Calculated properties

B27-TiB(001), 9.1 Å thin film by PBE (remark: doubtful: it includes the strain energy of another functional's geometry) -> surface energy σ 3.12 J/m2